Simulation summary

Crystal  Space group  Theory  Mean electron mass [electron masses]
K2HfH4F2  Amm2  TASK  1.85